DFT results

| Compound | Space group | System | Theory | Theoretical band gap [eV] |
|---|---|---|---|---|
| orthorhombic Ag₃Al₂GaLi₃Sc₃ | Imm2 | (001) biaxial strain, ε = -0.5% | AM05 | 0.00 |